Calculated properties

DFT-PBE gives a neutral vacancy on the Si sublattice (site 3 of 5) in monoclinic Si5C (C2/m, No. 12) (carbon-rich, 24 atoms/cell) a formation enthalpy of 2.68 eV.